- vanadium dioxide (VO2) [Pnma]: GGA-PBEsol largest spin moment on one atom 1.030 μB
- CrSiTe3 [R-3], sheet, 2 layers: LDA largest spin moment on one atom 3.567 μB
- TiVO4 [Pmn2_1], (100) facet, thickness t = 7.3 Å: GGA-PBE largest spin moment on one atom 0.542 μB
- Ga5AlAs6 [R3], As_Al⁰ center, 48-atom host supercell: PBE+D3(BJ) largest spin moment on one atom 0.000 μB